DFT results

amorphous GaZnO_x (Ga/Zn = 5/1), O atom (bonded to 3 Ga; to 2 Ga and 1 Zn without the defect; 3.83 Å from the defect) at an O vacancy holding one H (charge -1; as H on metal; the missing O was bonded to 2 Ga and 1 Zn; nearest metals Ga at 1.4 Å, Ga at 1.8 Å, Zn at 2.8 Å, Ga at 3.2 Å and Ga at 3.3 Å) | DFT (r2SCAN) (remark: such values missed their lab check; a learned potential made the glass; metals trap two of the electrons; the sign means little, as η is near 1) | ¹⁷O quadrupolar coupling constant C_Q: 5.01 MHz | quadrupolar asymmetry parameter η$_Q$: 0.91